[r²SCAN+rVV10] W₃MoS₄Se₂Te₂ in P3m1, Mo_Se⁰ center (site 2 of 2), simulation box of 36 atoms (remark: doubtful: the moment doesn't fit the electron count, so bands are partly filled on this k-mesh): net spin magnetic moment per cell = 1.7 Bohr magnetons, largest atomic spin magnetic moment = 1.518 Bohr magnetons